r2SCAN gives an O atom (bonded to 1 In, 1 Ga and 1 Zn; 3.91 Å from the defect) at an O vacancy (charge +2; the missing O was bonded to 3 In; nearest metals In at 1.9 Å, In at 2.3 Å, In at 2.3 Å, Ga at 3.0 Å and Ga at 3.5 Å) in a-InGaZnO4 (cooling rate 3 K/ps) (remark: not checked against measurements; a learned potential made the glass; without the cell's charged background, about 0.2 eV higher per unit of positive charge; with the core hole its sign may differ) an initial-state O 1s core-level binding energy shift relative to the O average in the defect-free film of -0.58 eV and an initial-state O 1s core-level shift (CLS) from the same atom's binding energy in the pristine structure of -0.02 eV.